Calculated properties

Formula, Space group, Case, measured, Method, Remark, Result
ordered K0.5Rb0.5UO3, "Fm-3m, #225", -, -, PBE0, -, volume 16 Å³ per atom
hafnium tantalum niobium carbide (HfTa2Nb3C6), "P3m1, #156", "neutral tantalum vacancy defect (site 2 of 2), 48-atom host supercell, chemical potentials taken from the elemental phases", -, SevenNet-l3i5 (machine-learned potential), -, defect formation energy 4.5 eV
PtAgF6, P-31c, -, -, PBEsol, -, elastic constant C33 51.96 GPa; elastic constant C44 6.29 GPa; Poisson's ratio (Hill average) 0.396
iron cobalt nickel boride (Fe3Co4NiB4), "Amm2, #38", "copper-for-cobalt substitution (next to 4 B, 2 Co and 9 Fe), site fraction 1/12", -, HSE06, -, density of states within about 0.4 eV of the Fermi level 0.245 states/eV per atom; spin polarisation near the Fermi level -6.87 %; net spin moment of the cell 45.02 μB; largest spin moment on one atom 3.053 μB
LaCoN3, P-1, "(100) surface, 8.1 Å film", -, HSE06, -, calculated band gap 1.6 eV
Nb3Ni intermetallic, "Pm-3n, #223", -, -, r2SCAN, -, bulk modulus 191 GPa
titanium palladium germanide (Ti2Pd9Ge), "P4/mmm, #123", "lithium-for-palladium substitution (site 3 of 4), site fraction 1/36", -, r2SCAN, -, lattice constant a 3.901 Å; lattice constant c 11.61 Å; mean distance from the doped site to its 12 nearest neighbours 2.720 Å; change in volume per atom -0.263 %
SrScIn intermetallic, -, "slab model of the (100) surface, thickness ≈ 7 Å, indices referred to the ordered cell, Sn substituted for the outermost In", -, LDA, -, work function 3.4 eV
Pb7S3Se3Te, "Cm, #8", -, -, HSE06, -, lattice constant a 7.508 Å; lattice constant b 4.335 Å; lattice constant c 24.92 Å
manganese zinc carbide (Mn2ZnC), "P6_3/mmc, #194", "neutral zinc vacancy defect, 32-atom host supercell, chemical potentials taken from the elemental phases", -, r2SCAN+rVV10, -, defect formation energy 2.0 eV
ordered GaTe0.25Se0.25S0.5, "Pm, #6", -, -, r2SCAN+D3(BJ)-ATM, -, volume 25 Å³ per atom
NbMnIrAl, F-43m, -, -, r2SCAN, -, Poisson's ratio (Hill average) 0.273; longitudinal speed of sound in a polycrystal 6.188 km/s; transverse speed of sound in a polycrystal 3.457 km/s; elastic Debye temperature 474.3 K
Ti2TaAl3, Cmmm, -, -, r2SCAN+SOC, -, calculated band gap 0.0 eV
Cu2O3 (copper(III) oxide), "Fdd2, #43", -, -, r2SCAN, -, volume 10 Å³ per atom
tantalum niobium palladium sulfide (TaNbPdS6), "Cm, #8", -, -, r2SCAN+D3(BJ), -, density of states within about 0.4 eV of the Fermi level 0.123 states/eV per atom; shear modulus (Hill average) 28.12 GPa; Young's modulus (Hill average) 70.67 GPa; energy of mixing from Ta2PdS6 and Nb2PdS6 in the C2/m structure 0.089 meV/atom; Poisson's ratio (Hill average) 0.257
Bi2Sb3GaTe9, "Cm, #8", "ultrathin sheet, layer count 1", -, r2SCAN+D3(BJ), -, cleavage energy 0.3 J/m²
CaNiSb2, P4/nmm, "neutral Sb vacancy (4-fold site), 32-atom cell", -, v2-sregTM, -, density of states within about 0.4 eV of the Fermi level 0.591 states/eV per atom
NbMo5Pt2 intermetallic, "P-4m2, #115", "neutral molybdenum vacancy defect (site 1 of 2), 32-atom host supercell, chemical potentials taken from the elemental phases", -, HSE06, doubtful: it includes the strain energy of another functional's geometry, defect formation energy 1.9 eV
PdCu5, Cmmm, "(100) surface, 3.7 Å film", -, optB88-vdW, doubtful: it includes the strain energy of another functional's geometry, surface energy 1.9 J/m²
ScTi2Al4, I4/mmm, "neutral H interstitial, 28-atom cell, from the pure elements", -, LDA, doubtful: it includes the strain energy of another functional's geometry, defect formation energy -0.8 eV
SnS2 (tin disulfide), "R-3m, #166", "ultrathin sheet, N = 2 layers", "SnS2 (P-3m1): electron affinity = 4.16 eV (single crystal, 300 K, slight surface contamination, possible band bending, XPS and IPES)", rVV10, -, electron affinity 5.6 eV
Ca2CdSbBr3, P4/mmm, -, -, LDA, -, volume 29 Å³ per atom
tantalum tungsten nitride (Ta3W4N7), "P-6m2, #187", "tin-for-tungsten substitution (site 1 of 2), x_Sn = 8.33%", -, PBEsol, -, density of states within about 0.4 eV of the Fermi level 0.309 states/eV per atom
Ag3AsO4 (silver(I) arsenate), "P-1, #2", "neutral oxygen vacancy defect (site 3 of 4), 32-atom host supercell, chemical potentials taken from the elemental phases", -, r2SCAN+D3(BJ), -, defect formation energy 1.8 eV